DFT results

According to PET-MAD-S 1.6 (machine-learned potential), Zn7P (Fm-3m) has a ΔE<sub>f</sub> of 0.1 eV per atom.
According to DFT-HSE06, Cd<sub>3</sub>ZnMg<sub>2</sub>Se<sub>4</sub>Te<sub>2</sub> (Cm) has a ΔE<sub>f</sub> of -0.9 eV per atom.
At the PET-OMat-S+D3(BJ) (machine-learned potential) level, ordered AlAs<sub>0.875</sub>Sb<sub>0.125</sub> (P-4m2) shows a ΔE<sub>f</sub> of -0.4 eV per atom.
At the revTPSS level, Zn<sub>6</sub>ScY (P4/mmm) shows a ΔE<sub>f</sub> of -0.3 eV per atom.
At the DFT-HSE06 level, Ti2Ru3AgAl2 (P4/mmm) shows a ΔE<sub>f</sub> of -0.8 eV per atom.
At the OFR2 level, SnCdPb<sub>2</sub>Te<sub>4</sub> (R-3m) (remark: doubtful: it includes the strain energy of another functional's geometry) shows a ΔE<sub>f</sub> of -0.4 eV per atom.
At the PET-OMat-S (machine-learned potential) level, PtMn<sub>2</sub>Cr (P4/mmm) shows a ΔE<sub>f</sub> of -0.2 eV per atom.
According to DFT-HSE06, InB<sub>4</sub>N<sub>2</sub>As<sub>3</sub> (R3m) (remark: doubtful: it includes the strain energy of another functional's geometry) has a ΔE<sub>f</sub> of 0.1 eV per atom.
At the PET-OMAD-S (machine-learned potential) level, Na2Te5 (C2/m) (remark: doubtful: it relaxed to a cell whose proportions differ from the given one's by over 8%) shows a ΔE<sub>f</sub> of -0.4 eV per atom.
According to DFT (LDA), ZnBaAsI (R-3m) (remark: doubtful: it includes the strain energy of another functional's geometry) has a ΔE<sub>f</sub> of -1.1 eV per atom.
According to vdW-DF3-opt2, CdAgKS<sub>2</sub> (P2/c) (remark: doubtful: it includes the strain energy of another functional's geometry) has a ΔE<sub>f</sub> of -0.7 eV per atom.
At the DFT (LDA) level, lutetium orthotantalate (I-4m2) shows a ΔE<sub>f</sub> of -3.5 eV per atom.
According to DFT-PBEsol, Cd5ZnTe2S2Se2 (Cm) has a ΔE<sub>f</sub> of -0.5 eV per atom.
At the r2SCAN+SOC level, ordered PbS<sub>0.2</sub>Se<sub>0.4</sub>Te<sub>0.4</sub> (I4mm) shows a ΔE<sub>f</sub> of -0.5 eV per atom.
At the DFT-r2SCAN level, ordered In<sub>2</sub>Sb<sub>0.5</sub>As<sub>2.5</sub> (Imm2) shows a ΔE<sub>f</sub> of -0.2 eV per atom.
At the PET-MAD-S 1.6 (machine-learned potential) level, ordered ZnSi<sub>0.25</sub>Ge<sub>0.75</sub>N<sub>2</sub> (P1) shows a ΔE<sub>f</sub> of -0.5 eV per atom.